Computed values

scalar-relativistic r²SCAN predicts that the isolated neutral Se–Hg diatomic system (different orbitals for different spins, lowest state found) has an expectation value of S² at a separation of 2.4 Å of 2.01.

scalar-relativistic r²SCAN gives an isolated pair of neutral Al and Nb atoms (lowest electronic state found, spin-unrestricted) an expectation value of S² at a separation of 0.2 Å of 0.12, an expectation value of S² at a separation of 0.25 Å of 0.00, an expectation value of S² at a separation of 0.3 Å of 0.00, an expectation value of S² at a separation of 0.35 Å of 0.00, an expectation value of S² at a separation of 0.4 Å of 0.00 and an expectation value of S² at a separation of 0.45 Å of 0.00.

scalar-relativistic r²SCAN predicts that the isolated neutral Mg–Zn diatomic system (different orbitals for different spins, lowest state found) has an expectation value of S² at a separation of 0.2 Å of 0.00, an expectation value of S² at a separation of 0.25 Å of 2.01, an expectation value of S² at a separation of 0.3 Å of 2.01, an expectation value of S² at a separation of 0.35 Å of 2.01, an expectation value of S² at a separation of 0.4 Å of 2.01 and an expectation value of S² at a separation of 0.45 Å of 2.01.

scalar-relativistic r²SCAN predicts that the isolated neutral Ga–Sn diatomic system (different orbitals for different spins, lowest state found) has an expectation value of S² at a separation of 1.3 Å of 0.76, an expectation value of S² at a separation of 1.4 Å of 0.76, an expectation value of S² at a separation of 1.5 Å of 0.76, an expectation value of S² at a separation of 1.6 Å of 0.76, an expectation value of S² at a separation of 1.8 Å of 0.76 and an expectation value of S² at a separation of 2 Å of 0.76.

scalar-relativistic r²SCAN predicts that the isolated neutral Ca–In diatomic system (different orbitals for different spins, lowest state found) has an expectation value of S² at a separation of 2 Å of 3.75, an expectation value of S² at a separation of 2.2 Å of 3.76, an expectation value of S² at a separation of 2.4 Å of 3.76, an expectation value of S² at a separation of 2.6 Å of 3.76 and an expectation value of S² at a separation of 2.8 Å of 1.15.

scalar-relativistic r²SCAN gives an isolated pair of neutral Ne and Hf atoms (lowest electronic state found, spin-unrestricted) an expectation value of S² at a separation of 0.25 Å of 0.00, an expectation value of S² at a separation of 0.3 Å of 0.00, an expectation value of S² at a separation of 0.35 Å of 0.00, an expectation value of S² at a separation of 0.4 Å of 0.00, an expectation value of S² at a separation of 0.45 Å of 0.00 and an expectation value of S² at a separation of 0.5 Å of 0.00.

scalar-relativistic r²SCAN predicts that the isolated neutral Ne–Xe diatomic system (different orbitals for different spins, lowest state found) has an expectation value of S² at a separation of 3 Å of 0.00 and an expectation value of S² at a separation of 3.25 Å of 0.00.

scalar-relativistic r²SCAN predicts that the isolated neutral N–Si diatomic system (different orbitals for different spins, lowest state found) (remark: the basis may hold a barely bound electron too tightly) has an expectation value of S² at a separation of 0.15 Å of 0.75.

scalar-relativistic r²SCAN predicts that the isolated neutral Zn–Pd diatomic system (different orbitals for different spins, lowest state found) has an expectation value of S² at a separation of 2.2 Å of 0.00.

scalar-relativistic r²SCAN gives the isolated neutral F–Mo diatomic system (different orbitals for different spins, lowest state found) an expectation value of S² at a separation of 0.2 Å of 0.75, an expectation value of S² at a separation of 0.25 Å of 0.75, an expectation value of S² at a separation of 0.3 Å of 0.75, an expectation value of S² at a separation of 0.35 Å of 0.75, an expectation value of S² at a separation of 0.4 Å of 0.75 and an expectation value of S² at a separation of 0.45 Å of 0.75.

scalar-relativistic r²SCAN predicts that an isolated pair of neutral Sb and Pt atoms (lowest electronic state found, spin-unrestricted) has an expectation value of S² at a separation of 1.5 Å of 0.76, an expectation value of S² at a separation of 1.6 Å of 0.76, an expectation value of S² at a separation of 1.8 Å of 0.76, an expectation value of S² at a separation of 2 Å of 0.76 and an expectation value of S² at a separation of 2.2 Å of 0.76.

scalar-relativistic r²SCAN gives the isolated neutral O–K diatomic system (different orbitals for different spins, lowest state found) an expectation value of S² at a separation of 0.8 Å of 0.75, an expectation value of S² at a separation of 0.9 Å of 0.75, an expectation value of S² at a separation of 1 Å of 0.75, an expectation value of S² at a separation of 1.1 Å of 0.75, an expectation value of S² at a separation of 1.2 Å of 0.75 and an expectation value of S² at a separation of 1.3 Å of 0.75.

scalar-relativistic r²SCAN gives the isolated neutral Li–Ge diatomic system (different orbitals for different spins, lowest state found) an expectation value of S² at a separation of 1.3 Å of 0.76, an expectation value of S² at a separation of 1.4 Å of 0.76, an expectation value of S² at a separation of 1.5 Å of 3.75, an expectation value of S² at a separation of 1.6 Å of 3.75, an expectation value of S² at a separation of 1.8 Å of 3.75 and an expectation value of S² at a separation of 2 Å of 3.75.

scalar-relativistic r²SCAN gives the isolated neutral Y–W diatomic system (different orbitals for different spins, lowest state found) an expectation value of S² at a separation of 1.4 Å of 0.75, an expectation value of S² at a separation of 1.5 Å of 0.75, an expectation value of S² at a separation of 1.6 Å of 0.76, an expectation value of S² at a separation of 1.8 Å of 1.77, an expectation value of S² at a separation of 2 Å of 3.89 and an expectation value of S² at a separation of 2.2 Å of 4.07.

scalar-relativistic r²SCAN predicts that an isolated pair of neutral S and Ar atoms (lowest electronic state found, spin-unrestricted) has an expectation value of S² at a separation of 0.15 Å of 2.00, an expectation value of S² at a separation of 0.2 Å of 2.00, an expectation value of S² at a separation of 0.25 Å of 2.00, an expectation value of S² at a separation of 0.3 Å of 2.00, an expectation value of S² at a separation of 0.35 Å of 0.00 and an expectation value of S² at a separation of 0.4 Å of 0.00.

scalar-relativistic r²SCAN predicts that the isolated neutral Be–W diatomic system (different orbitals for different spins, lowest state found) has an expectation value of S² at a separation of 0.45 Å of 2.01, an expectation value of S² at a separation of 0.5 Å of 2.01, an expectation value of S² at a separation of 0.6 Å of 2.02, an expectation value of S² at a separation of 0.7 Å of 2.03, an expectation value of S² at a separation of 0.8 Å of 2.04 and an expectation value of S² at a separation of 0.9 Å of 2.06.

scalar-relativistic r²SCAN gives the isolated neutral Ga–Ag diatomic system (different orbitals for different spins, lowest state found) an expectation value of S² at a separation of 2.2 Å of 0.00.

scalar-relativistic r²SCAN gives the isolated neutral Ar–Kr diatomic system (different orbitals for different spins, lowest state found) an expectation value of S² at a separation of 3 Å of 0.00, an expectation value of S² at a separation of 3.25 Å of 0.00 and an expectation value of S² at a separation of 3.5 Å of 0.00.

scalar-relativistic r²SCAN predicts that the isolated neutral B–Te diatomic system (different orbitals for different spins, lowest state found) has an expectation value of S² at a separation of 1.6 Å of 0.77 and an expectation value of S² at a separation of 1.8 Å of 0.78.

scalar-relativistic r²SCAN gives the isolated neutral Tc–Rh diatomic system (different orbitals for different spins, lowest state found) an expectation value of S² at a separation of 0.3 Å of 0.00, an expectation value of S² at a separation of 0.35 Å of 6.00, an expectation value of S² at a separation of 0.4 Å of 0.00, an expectation value of S² at a separation of 0.45 Å of 2.30, an expectation value of S² at a separation of 0.5 Å of 6.06 and an expectation value of S² at a separation of 0.6 Å of 12.

scalar-relativistic r²SCAN predicts that the isolated neutral Kr–Os diatomic system (different orbitals for different spins, lowest state found) has an expectation value of S² at a separation of 1.4 Å of 2.01, an expectation value of S² at a separation of 1.5 Å of 2.02, an expectation value of S² at a separation of 1.6 Å of 2.02, an expectation value of S² at a separation of 1.8 Å of 2.01, an expectation value of S² at a separation of 2 Å of 2.14 and an expectation value of S² at a separation of 2.2 Å of 6.01.

scalar-relativistic r²SCAN predicts that an isolated pair of neutral Fe and Ga atoms (lowest electronic state found, spin-unrestricted) has an expectation value of S² at a separation of 2 Å of 4.04 and an expectation value of S² at a separation of 2.2 Å of 4.16.

scalar-relativistic r²SCAN gives the isolated neutral B–Co diatomic system (different orbitals for different spins, lowest state found) an expectation value of S² at a separation of 0.1 Å of 2.00, an expectation value of S² at a separation of 0.125 Å of 2.00, an expectation value of S² at a separation of 0.15 Å of 2.00, an expectation value of S² at a separation of 0.2 Å of 2.00, an expectation value of S² at a separation of 0.25 Å of 0.00 and an expectation value of S² at a separation of 0.3 Å of 0.00.

scalar-relativistic r²SCAN predicts that the isolated neutral Ne–Ru diatomic system (different orbitals for different spins, lowest state found) has an expectation value of S² at a separation of 0.5 Å of 2.21, an expectation value of S² at a separation of 0.6 Å of 2.16, an expectation value of S² at a separation of 0.7 Å of 2.10, an expectation value of S² at a separation of 0.8 Å of 2.01, an expectation value of S² at a separation of 0.9 Å of 2.02 and an expectation value of S² at a separation of 1 Å of 2.03.

scalar-relativistic r²SCAN predicts that the isolated neutral Se–Cs diatomic system (different orbitals for different spins, lowest state found) has an expectation value of S² at a separation of 0.3 Å of 0.76, an expectation value of S² at a separation of 0.35 Å of 0.75, an expectation value of S² at a separation of 0.4 Å of 0.75, an expectation value of S² at a separation of 0.45 Å of 0.75, an expectation value of S² at a separation of 0.5 Å of 3.76 and an expectation value of S² at a separation of 0.6 Å of 8.76.

scalar-relativistic r²SCAN gives an isolated pair of neutral Rb and Sr atoms (lowest electronic state found, spin-unrestricted) an expectation value of S² at a separation of 2.2 Å of 0.84, an expectation value of S² at a separation of 2.4 Å of 0.88, an expectation value of S² at a separation of 2.6 Å of 0.91, an expectation value of S² at a separation of 2.8 Å of 0.92, an expectation value of S² at a separation of 3 Å of 0.93 and an expectation value of S² at a separation of 3.25 Å of 0.94.

scalar-relativistic r²SCAN predicts that the isolated neutral Rh–Xe diatomic system (different orbitals for different spins, lowest state found) has an expectation value of S² at a separation of 1.4 Å of 0.75, an expectation value of S² at a separation of 1.5 Å of 0.75, an expectation value of S² at a separation of 1.6 Å of 0.75, an expectation value of S² at a separation of 1.8 Å of 0.75, an expectation value of S² at a separation of 2 Å of 0.75 and an expectation value of S² at a separation of 2.2 Å of 0.75.

scalar-relativistic r²SCAN predicts that an isolated pair of neutral Fe and Rh atoms (lowest electronic state found, spin-unrestricted) has an expectation value of S² at a separation of 0.25 Å of 3.76, an expectation value of S² at a separation of 0.3 Å of 0.75, an expectation value of S² at a separation of 0.35 Å of 3.75, an expectation value of S² at a separation of 0.4 Å of 3.75, an expectation value of S² at a separation of 0.45 Å of 3.76 and an expectation value of S² at a separation of 0.5 Å of 3.76.

scalar-relativistic r²SCAN predicts that the isolated neutral Ca–Lu diatomic system (different orbitals for different spins, lowest state found) has an expectation value of S² at a separation of 2.2 Å of 3.85, an expectation value of S² at a separation of 2.4 Å of 3.87, an expectation value of S² at a separation of 2.6 Å of 3.84 and an expectation value of S² at a separation of 2.8 Å of 1.88.

scalar-relativistic r²SCAN predicts that the isolated neutral Sc–Zn diatomic system (different orbitals for different spins, lowest state found) has an expectation value of S² at a separation of 0.2 Å of 3.76, an expectation value of S² at a separation of 0.25 Å of 3.76, an expectation value of S² at a separation of 0.3 Å of 3.76, an expectation value of S² at a separation of 0.35 Å of 0.76, an expectation value of S² at a separation of 0.4 Å of 0.76 and an expectation value of S² at a separation of 0.45 Å of 3.77.

scalar-relativistic r²SCAN predicts that the isolated neutral C–Mo diatomic system (different orbitals for different spins, lowest state found) has an expectation value of S² at a separation of 0.9 Å of 2.37, an expectation value of S² at a separation of 1 Å of 2.12, an expectation value of S² at a separation of 1.1 Å of 2.07, an expectation value of S² at a separation of 1.2 Å of 2.07, an expectation value of S² at a separation of 1.3 Å of 2.10 and an expectation value of S² at a separation of 1.4 Å of 2.15.

scalar-relativistic r²SCAN gives the isolated neutral Be–Al diatomic system (different orbitals for different spins, lowest state found) an expectation value of S² at a separation of 2 Å of 1.11 and an expectation value of S² at a separation of 2.2 Å of 1.06.